Crystal  Case  Theory  Remark  Isotropic ⁷⁷Se hyperfine coupling constant [MHz]  Anisotropic ⁷⁷Se hyperfine coupling constant b (A∥ = a + 2b) [MHz]
silicon-I  Se_Si–Au_Si complex, charge +1, spin 1, about C3v symmetry, nucleus: Se with 3 Si at 2.42 to 2.43 Å and 1 Au at 2.74 Å, part of the defect, 2.74 Å from the atom with the most spin  DD-PBE0 on HSE06 geometries  the ground state is unsure; the isotropic part lacks core polarization  -13.2  -1.98
beta-silicon nitride  Se_N defect, charge -2, spin 1/2, on the N site with 3 Si at a mean 1.74 Å, about C1 symmetry, nucleus: Se with 3 Si at 2.33 to 2.75 Å, part of the defect, 2.33 Å from the atom with the most spin  HSE  this charge is never the stable one; the isotropic part lacks core polarization; in a test radical the isotropic part was over 25% off the all-electron value  -0.58  81.5